Calculated properties

Compound; Case; Method; Remark; Result
a free-standing (001) film of 8 cation layers cut from monoclinic (P21/c) Hf0.5Zr0.5O2; Hf and Zr in alternate planes, bare; r2SCAN+rVV10; not checked against measurements; "spacing between cation layers 1 and 2 (counted from the face with the higher vacuum level) 2.641 Å; spacing between cation layers 2 and 3 (counted from the face with the higher vacuum level) 2.628 Å; spacing between cation layers 3 and 4 (counted from the face with the higher vacuum level) 2.618 Å; spacing between cation layers 4 and 5 (counted from the face with the higher vacuum level) 2.615 Å; spacing between cation layers 5 and 6 (counted from the face with the higher vacuum level) 2.620 Å; spacing between cation layers 6 and 7 (counted from the face with the higher vacuum level) 2.631 Å"
one HCl molecule on free-standing monolayer h-BN with a ten-atom hole (two fused rings) whose 8 rim atoms each carry one H; the relaxed defect's two sides differ, and one is called the upper, at the transition state for passing through; r2SCAN+rVV10; -; "harmonic wavenumber of the guest with the sheet held still (highest mode) 2822 cm-1; harmonic wavenumber of the guest with the sheet held still (2nd highest mode) 332 cm-1; harmonic wavenumber of the guest with the sheet held still (3rd highest mode) 285 cm-1; harmonic wavenumber of the guest with the sheet held still (4th highest mode) 142 cm-1"